First-principles data

When hafnium zirconium oxide (HfZr₃O₈) [#12] (P = 4 GPa) is calculated with r2SCAN, the calculated smallest valence-to-conduction band gap at the same k-point is 4.242 eV. We ran PBEsol on Cd₈Se₅Te₃ [#156] (-3% biaxial (0001) strain at constant perpendicular cell length) (remark: doubtful: the gap is so narrow that the bands may be crossed or inverted) and found that its calculated smallest valence-to-conduction band gap at the same k-point is 0.028 eV. When indium gallium aluminum arsenide (InGaAl₄As₆) [#21] (ε_biax = -1.2% in the (001) plane) is calculated with r2SCAN, the calculated smallest valence-to-conduction band gap at the same k-point is 1.722 eV. When NaAuF4 [I4/mcm] (+2% biaxial strain in the (110) plane) is calculated with PBE0@PBE, the calculated smallest valence-to-conduction band gap at the same k-point is 4.918 eV.